{"formula": "Mg5NiO6", "sg": "#12", "xc": "DFT (PBEsol)", "ΔEf [eV/atom]": -2.4}
{"formula": "HfSnTe4", "sg": "#12", "xc": "rev-vdW-DF2", "ΔEf [eV/atom]": -0.5}
{"formula": "SnPbSi2Te6", "sg": "#149", "xc": "DFT-LDA", "average DOS within approximately ±0.2 eV of the Fermi level [states/eV per atom]": 0.391}
{"formula": "ZrVSb", "sg": "I4/mmm", "xc": "PET-OMat-S (machine-learned potential)", "Voigt–Reuss–Hill shear modulus [GPa]": 46.54, "VRH Young's modulus [GPa]": 123.9, "second-order elastic constant C11 [GPa]": 149.1, "second-order elastic constant C12 [GPa]": 94.92, "second-order elastic constant C13 [GPa]": 107.9, "second-order elastic constant C33 [GPa]": 205.4}
{"formula": "K3NbO4", "sg": "Imm2", "case": "on the lattice of Tl3NbO4", "xc": "DFT (PBEsol)", "min. optical phonon freq. at Γ (imag. as negative) [1/cm]": -109.0, "ε∞ (isotropic average)": 2.664, "directionally averaged long-wavelength refractive index": 1.632}
{"formula": "KAgZn3O4", "sg": "#8", "case": "(010) plane strained biaxially by +0.8%", "xc": "MACE-MPA-0 (machine-learned potential)", "min. optical phonon freq. at Γ (imag. as negative) [1/cm]": 39.68}
{"formula": "MgCu2HfTe4", "sg": "#121", "case": "(001) plane strained biaxially by -3%", "xc": "DFT (PBEsol)", "remark": "doubtful", "low-frequency dielectric constant": 13}
{"formula": "CdZn3Se2Te2", "sg": "#6", "case": "(010) plane strained biaxially by -3.6%", "xc": "HSE06 hybrid DFT", "cell volume per atom [Å³/atom]": 26}
{"formula": "InPS3Se", "sg": "#1", "xc": "N12", "hole effective mass (harmonic mean over directions) [mₑ]": 0.882, "Voigt–Reuss–Hill shear modulus [GPa]": 11.45, "VRH Young's modulus [GPa]": 27.75, "polycrystalline Poisson's ratio ν (Hill average)": 0.212, "polycrystalline longitudinal sound velocity [km s⁻¹]": 3.017}
{"formula": "Mn4Al4Si3Ge", "sg": "#107", "xc": "SevenNet-l3i5 (machine-learned potential)", "ΔEf [eV/atom]": -0.3}
{"formula": "ZrTa5Pt2", "sg": "#115", "xc": "DFT (PBEsol)", "remark": "without LO-TO splitting", "top zone-centre optical mode [1/cm]": 302}
{"formula": "ZrCuIn2", "sg": "P4/mmm", "xc": "DFT (PBEsol)", "second-order elastic constant C13 [GPa]": 74.98, "second-order elastic constant C33 [GPa]": 171.8, "second-order elastic constant C44 [GPa]": 70.68, "polycrystalline Poisson's ratio ν (Hill average)": 0.265, "polycrystalline longitudinal sound velocity [km s⁻¹]": 4.664, "shear sound speed (polycrystalline) [km s⁻¹]": 2.636}
{"formula": "InAl3P2Sb2", "sg": "#8", "case": "(001) plane strained biaxially by -1%", "xc": "GW (G0W0@r2SCAN)", "calculated bandgap [eV]": 1.6}
{"formula": "CsSrH2F", "sg": "#123", "xc": "BEEF-vdW", "cell volume per atom [Å³/atom]": 24}
{"formula": "Ba3SrSn2S8", "sg": "#5", "xc": "r2SCAN+SOC", "ΔEf [eV/atom]": -1.7}
{"formula": "GaAl3P2As2", "sg": "#25", "case": "at p = 4.5 GPa", "xc": "r2SCAN meta-GGA", "cell volume per atom [Å³/atom]": 21}
{"formula": "ZnPbGeO4", "sg": "#26", "xc": "DFT (PBEsol)", "remark": "without LO-TO splitting", "top zone-centre optical mode [1/cm]": 542}
{"formula": "Fr4Na4Te3Se", "sg": "#107", "case": "+2% strain applied along the [110] axis", "xc": "DFT (PBEsol)", "min. optical phonon freq. at Γ (imag. as negative) [1/cm]": 27.01}
{"formula": "Cu2PbTe3", "sg": "#44", "xc": "HSE06 hybrid DFT", "ΔEf [eV/atom]": -0.2}
{"formula": "Cs2SeCl4Br2", "sg": "#139", "case": "(001) plane strained biaxially by +3%", "xc": "DSH", "calculated Eg^dir [eV]": 4.267}
{"formula": "InGa2BAs4", "sg": "#160", "case": "(0001) plane strained biaxially by -1.6%", "xc": "r2SCAN meta-GGA", "average DOS within approximately ±0.2 eV of the Fermi level [states/eV per atom]": 0.029, "energy relative to the unstrained structure [meV/atom]": 5.611, "⟨σ∥⟩ (tension positive) [GPa]": -2.637}
{"formula": "La2PtSi3", "sg": "C2", "xc": "OFR2", "cell volume per atom [Å³/atom]": 21}
{"formula": "Al4N3P", "sg": "#156", "case": "using the Ga4N3P cell parameters", "xc": "r2SCAN meta-GGA", "mean NN distance [angstrom]": 1.981, "average first-shell bond length around the Al site [angstrom]": 1.988}
{"formula": "AlBiS2", "sg": "#15", "xc": "DFT (PBEsol)", "calculated bandgap [eV]": 0.0}
{"formula": "Rb2LiScF6", "sg": "#225", "xc": "HSE06 hybrid DFT", "calculated Eg^dir [eV]": 9.387}
{"formula": "Sr2PtSe", "sg": "#166", "xc": "DFT (PBEsol)", "remark": "doubtful", "low-frequency dielectric constant": 15}
{"formula": "Au5Cu3", "sg": "P4/mmm", "xc": "r2SCAN meta-GGA", "remark": "doubtful: two programs disagree under PBEsol", "lattice parameter a [angstrom]": 2.869}
{"formula": "RaCd2As2", "sg": "#164", "xc": "MGGAC", "hole effective mass (harmonic mean over directions) [mₑ]": 0.203}
{"formula": "Sr4BaO5", "sg": "#139", "xc": "MACE-MPA-0 (machine-learned potential)", "Voigt–Reuss–Hill shear modulus [GPa]": 49.68, "VRH Young's modulus [GPa]": 123.3, "second-order elastic constant C11 [GPa]": 145.2, "second-order elastic constant C12 [GPa]": 48.40, "second-order elastic constant C13 [GPa]": 44.18, "second-order elastic constant C33 [GPa]": 150.0}
{"formula": "XA-type Fe2CoSi", "case": "(001) plane strained biaxially by +0.75%", "xc": "r2SCAN meta-GGA", "crystal density [g cm⁻³]": 7.604, "mean NN distance [angstrom]": 2.416, "shortest Fe–neighbor distance in the first coordination shell [angstrom]": 2.416, "longest Fe bond length in the first coordination shell [angstrom]": 2.416, "out-of-plane strain normal to (001) [%]": -0.818}
{"formula": "Pt2Au", "sg": "#164", "xc": "r2SCAN+SOC", "cell volume per atom [Å³/atom]": 16}
{"formula": "WOF3", "sg": "#63", "xc": "r2SCAN+rVV10", "cell volume per atom [Å³/atom]": 12}